Calculated properties

Calculations on gaseous Y(EtCp) (name: (ethylcyclopentadienyl)yttrium) with B2GP-PLYP-D3(BJ)//ωB97X-D3(BJ) (remark: a ground state's spin is unsure) yield a singlet-to-triplet electronic energy change of 0.51 eV.
With LDA, we obtain for the polar Pca2₁ phase of Hf0.5Zr0.5O2 with 3.12 cat.% Ca and compensating vacancies on 1.56% of O sites (-1% biaxial strain relative to the polar phase's (111) plane, lowest-energy orientation for this phase, one Zr16Hf15CaO63 SQS cell) (remark: not checked against measurements) a ΔE vs. polar Pca21 film of 0.0 meV per formula unit.
Calculations on the reaction Ru(EtCp)2 → C14H17Ru* + H* (by C-H scission; Ru(EtCp)2 = bis(ethylcyclopentadienyl)ruthenium) at a full inhibitor layer of aniline (bound by aniline → C6H6N* + ½ H2; 1.9 per nm²) on bare Ru(0001) (1.57 nm² cell) with r²SCAN+rVV10 yield a q_Bader of the reacting Ru atom at the transition state of 0.06 e, a q_Bader of the reacting C atom at the transition state of -0.27 e and a q_Bader of the reacting H atom at the transition state of 0.01 e.
Calculations on an N atom (in C8H20HfN2; bonded to 2 C and Hf) of the adsorbed product of the step O-H* + O-Hf(NEt2)3* → (O)2Hf(NEt2)2* + HNEt2 (earlier: Hf(NEt2)4 binds at O-H and loses NEt2 as HNEt2) on hydroxylated (-111) surface of monoclinic HfO2 with 2.3 terminal and 2.3 bridging OH groups per nm² (surface coverage 0.76 nm⁻²) with PBEsol ΔSCF on r²SCAN+rVV10 geometries (remark: not checked against measurements; the product may have lower forms) yield a core-level N 1s binding-energy shift (relative to N bonded to 2 C and Hf in gaseous Hf(NEt2)4) of -0.11 eV.
With r2SCAN, we obtain for Y at a substitutional site in diamond cubic Si (total magnetic moment 0 μB for q = +1 and 1 μB for q = 0) (remark: such values missed their lab check) a Franck–Condon energy EFC in final charge state +1, from the ground-state geometry of initial charge state 0 of 0.21 eV, a S (q = +1, from the q = 0 geometry) of 22, an effective vibrational quantum ħΩ at charge +1 along the generalized coordinate Q between charge states +1 and 0 of 10 meV, a Franck–Condon energy EFC in final charge state 0, from the ground-state geometry of initial charge state +1 of 0.11 eV, a S (q = 0, from the q = +1 geometry) of 11 and an effective vibrational quantum ħΩ at charge 0 along the generalized coordinate Q between charge states +1 and 0 of 9 meV.
With a mean-field microkinetic model on rev-vdW-DF2 (worse than guessing on published processes), we obtain for the Ir(MeCp)(cod)–purge–NH3–purge–H2–purge cycle for thermal ALD of Ir on Ir(111) (doses: 10 Pa for 2 s then 100 Pa for 10 s then 100 Pa for 10 s, with 5 s purges, cod: 1,5-cyclooctadiene) (remark: this model missed its lab check; the model has no sink for the precursor's carbon, so any that stays limits growth; no growth of Ir; that may be false, as this functional puts deposition too far uphill) a net Ir GPC at 100 °C of 0.00 atoms/nm² and a net Ir GPC at 200 °C of 0.00 atoms/nm².
With r²SCAN on rescaled PBEsol geometries, we obtain for a freestanding 1.8 nm (110) film of CoAl (space group Pm-3m) (d = 9 ML, current parallel to [001], T = 300 K) (remark: not checked against measurements) a ballistic conductance per unit width for a Fermi level shift of -0.2 eV of 13.9 G₀/nm, a ballistic conductance per unit width for a Fermi level shift of -0.1 eV of 13.0 G₀/nm, a ballistic conductance per unit width for a Fermi level shift of +0.1 eV of 12.9 G₀/nm and a ballistic conductance per unit width for a Fermi level shift of +0.2 eV of 14.2 G₀/nm.
With r2SCAN, we obtain for Pt at a substitutional site in Mo (space group Im-3m) a ΔV_rel, 216-site supercell of -0.3 Å3, a distance from the point-defect atom to the closest molybdenum atom of 2.79 Å and a Bader charge of the Pt defect atom of -1.35 e.
With binary-encounter-Bethe (BEB) theory on Hartree-Fock orbitals with an ωB97M-V threshold, we obtain for gaseous CH2ClBr (name: bromochloromethane) (remark: not checked against measurements) a k_ion (Maxwellian electrons, kBT = 2 eV) of 2.4e-16 m³/s, a k_ion (Maxwellian electrons, kBT = 3 eV) of 2.1e-15 m³/s, a k_ion (Maxwellian electrons, kBT = 5 eV) of 1.4e-14 m³/s and a k_ion (Maxwellian electrons, kBT = 10 eV) of 7.1e-14 m³/s.
With r²SCAN on r²SCAN+rVV10 geometries, we obtain for one Ne atom in AlN glass (lowest-energy interstitial site of one cell, centre 2.26 Å from the nearest pristine host atom, shortest contact with the host Ne···N 2.39 Å) (remark: not checked against measurements; a learned potential made the glass) a solution energy E_sol (gas-phase reference, negative = bound) of 1.17 eV.
Calculations on the first transition state in the aqueous cleavage of the Si-O bond of Si(OH)3-OAl(OH)3⁻ (a cluster model of a silicate of Al) by water (3 further explicit waters, in pure water, associative path; at this point: Si-O forms and 2 H transfers) with B3LYP-D4/C-PCM yield a Si–O_LG distance (LG: leaving group) of 1.686 Å, an imaginary frequency (absolute value) of 174 cm^-1, a d(Si–O) of the forming bond of 1.836 Å and an angle between the forming bond and the leaving-group bond of 90 degrees.
With CCSD(T)//ωB97X-D3(BJ), we obtain for the gas-phase EI fragmentation pathway TaCl2(OH) + e⁻ → TaCl(OH) + Cl⁺ + 2e⁻ (remark: not checked against measurements; a ground state's spin is unsure) a thermodynamic energy threshold E_thr at 0 K of 17.78 eV.
Calculations on the reaction B-C + H2O → B-OH + H-C of one molecule with one B-C bond in amorphous SiBCN (hydrogen content 8 at.%, cell composition Si28B24N54C8H10) (one bond picked for low TS energy, r = 1.59 Å, attacked B coordination: 2 N + 1 C, leaving C coordination: 3 B + 1 Si (99°, 116°, 126° to the bond)) with rev-vdW-DF2 on r²SCAN+rVV10 geometries (remark: barely checked against measurements; the glass is a bond-switching model; this glass's gap and easiest reactions may be those of defects; probably about 0.2 eV too low, to judge by coupled cluster on molecules) yield a transition-state energy relative to the gas-phase molecule and pristine glass of -0.04 eV and a ΔE‡ relative to the molecule's lowest minimum beside the bond of 1.01 eV.
Calculations on an unsaturated bond on Si coordinated by two Si atoms and one O atom close to where the HfO2/SiO2 film meets the Si(001) surface (model 2) (0.5 Å into the Si from interface 1, the upper (001) face of Si against SiO2, total charge +1, reaction: Si-H + H on an anion → bare Si + H2) with HISS (remark: one path at one site in one model; the reactants have a lower arrangement; the same calculation in HSE06 missed its lab check) yield an EIS − [E(DB⁰) + E(H2, gas) + E(h⁺ at Si VBM)] of -0.62 eV.
With r²SCAN-D4//ωB97X-D3(BJ), we obtain for the process BaH(g) + e⁻ → Ba(g) + H⁺(g) + 2e⁻ (remark: not checked against measurements) a thermodynamic energy threshold E_thr at 0 K of 16.03 eV.
With HSE06 on r²SCAN geometries, we obtain for a Zn atom (bonded to 4 O; 3.45 Å from the defect) at interstitial H (charge -1; as H on metal; nearest metals In at 1.9 Å, In at 2.1 Å, Ga at 3.1 Å, Ga at 3.1 Å and Zn at 3.4 Å) in low-density a-InGaZnO4 (ρ = 5.24 g/cm³) (remark: such values missed their lab check; a learned potential made the glass; usually not the lowest form at this charge) a ⁶⁷Zn NMR quadrupolar coupling parameter C_Q of -26.3 MHz.
With HSE06 ΔSCF on r²SCAN+rVV10 geometries, we obtain for an Al atom (bonded to 2 C and Cl, and to F of the surface) of intact adsorbed AlMe2Cl on SiO2(101) (α-cristobalite, 4.9 F nm⁻²) (surface coverage 0.61 nm⁻²) (remark: not checked against measurements) an Al 2p3/2 core-level shift (CLS) referenced to Al coordinated by 2 C and Cl in the free AlMe2Cl molecule of -0.78 eV.
Calculations on the Rh(CH2CHCH2)3/SiH2Cl2 thermal ALD process for RhSi on Si-terminated RhSi(011) (MnP type, b < a < c setting) (doses: 10 Pa for 2 s then 100 Pa for 10 s, with 5 s purges) with a mean-field microkinetic model on rev-vdW-DF2 (worse than guessing on published processes) (remark: this model missed its lab check; growth from the precursor alone may be false; the precursor already loosens a ligand as it lands; the model has no sink for the precursor's carbon, so any that stays limits growth; some by-products' volatility is assumed; self-limited growth) yield a net Rh GPC at 300 °C of 3.0 atoms/nm² and a net Si GPC at 300 °C of 3.0 atoms/nm².
With r²SCAN+rVV10, we obtain for the reaction SiH2Cl2(g) → SiH2Cl* + Cl* (dissociative adsorption; SiH2Cl goes to the N atom and Cl to the Ga atom) at two bonded surface atoms (bare Ga and bare N) on GaN(11-20) (clean surface) (computational cell spanning 1.14 nm^2) (remark: this method missed its lab check on barriers; no saddle was found; the barrier from the intact adsorbed state is unknown) an activation barrier (from the start of the path) of 0.00 eV.
With r²SCAN with HSE06 band edges, we obtain for Se on O's site in ZrO2 (space group P42/nmc) (remark: the carriers may be the host's own; the host's gap may be too narrow; the carriers probably lie mostly on the host's atoms) a trap level Et − Ev (0/2-) of 5.15 eV and a trap depth Ec − Et (0/2-) of 0.56 eV.
Calculations on Pt5CdAs (space group P4/mmm) (relaxed using the r2SCAN functional) with PBEsol yield a (ρ₀λ)_a, constant mean free path of 15.3 ×10⁻¹⁶ Ω m², a ρ₀λ product along c (constant mean free path approximation) of 14.3 ×10⁻¹⁶ Ω m² and a constant-mean-free-path ρλ (harmonic mean over the three principal axes) of 15.0 ×10⁻¹⁶ Ω m².
Calculations on Fe at the In position in cubic In2O3 (6-fold O-coordinated In site, mean distance 2.19 Å, total magnetic moment 4 μB for q = +1 and 5 μB for q = 0) with r2SCAN (remark: such values missed their lab check) yield an effective vibrational quantum ħΩ at charge +1 along the generalized coordinate Q between charge states +1 and 0 of 35 meV, a Franck–Condon energy EFC in final charge state 0, from the ground-state geometry of initial charge state +1 of 0.97 eV, a S (q = 0, from the q = +1 geometry) of 24 and an effective vibrational quantum ħΩ at charge 0 along the generalized coordinate Q between charge states +1 and 0 of 36 meV.
With HSE06 on r²SCAN geometries, we obtain for β-Ga2O3 (C2/m) with Ge on 2.5% of the Ga sites (9.5×10²⁰ cm⁻³) (periodic array of neutral dopants, site beside 4 O, at the undoped r2SCAN lattice, site symmetry m, no spin-orbit coupling) (remark: not checked against measurements) a calculated undoped band-gap energy Eg0 of 4.151 eV.
Calculations on the Ne–Al pair (neutral atoms, isolated) (lowest unrestricted SCF solution located) with scalar-relativistic r²SCAN yield a 2M_S at R = 0.9 Å of 1, a 2M_S at R = 1 Å of 1, a 2M_S at R = 1.1 Å of 1, a 2M_S at R = 1.2 Å of 1, a 2M_S at R = 1.3 Å of 1 and a 2M_S at R = 1.4 Å of 1.